Task: estimate the HSE06 (partly with r²SCAN force constants) + T-matrix and Boltzmann transport result for a Sn-on-Mg substitution (SnMg) in MgO (neutral charge state, defect density 1×10²⁰ cm⁻³) (remark: the same calculation in r2SCAN missed its lab check).
Answer: lattice thermal conductivity at 300 K with defect scattering from the mass difference only 44.3 W/(m K) and LTC at 300 K with the defect modelled solely by changes in interatomic force constants 40.9 W/(m K)

Task: estimate the DFT (LDA) result for a 5-layer stack of MoS2 in AbA CaC BcB CaC AcA stacking (stacking listed bottom to top, anions in uppercase) (remark: not checked against measurements).
Answer: interlayer gap d between layers 1 and 2 from the bottom, measured between facing atomic planes 2.894 Å, interlayer gap d between layers 2 and 3 from the bottom, measured between facing atomic planes 2.898 Å, interlayer gap d between layers 3 and 4 from the bottom, measured between facing atomic planes 2.899 Å and interlayer gap d between layers 4 and 5 from the bottom, measured between facing atomic planes 2.925 Å

Task: estimate the HSE06 ΔSCF on r²SCAN+rVV10 geometries result for an N atom (bonded to 2 C and Hf) of intact adsorbed HfCp(NMe2)3 on SiO₂ (amorphous, dried, strained and exposed Si, free OH: 1.4/nm²) (adsorbate coverage of 0.69 per nm²) (remark: its lab check passed, but had no case like this; one small patch, and a learned potential made the glass; the surface is metastable, as it has a lower form; partly dissociated, with a bond stretched by over 18%).
Answer: N 1s binding energy (referenced to the vacuum level of the adsorbate-free surface, calibrated to one measured line) 404.33 eV

Task: estimate the DFT-r2SCAN result for an In atom (with a share of the trapped electrons; neighbours O at 2.11, 2.12 and 2.21 Å; nearest metal Zn at 2.64 Å; 1.87 Å from the defect) at an O vacancy (charge 0; the missing O was bonded to 2 In and 1 Zn; nearest metals Zn at 1.6 Å, In at 1.9 Å, In at 2.5 Å, Ga at 3.0 Å and Ga at 3.5 Å) in underdense amorphous InGaZnO₄ of density 4.75 g/cm³ (remark: such values missed their lab check, which had only other elements; a learned potential made the glass).
Answer: nuclear quadrupole interaction constant C_Q(¹¹⁵In) -247 MHz and ηQ 0.26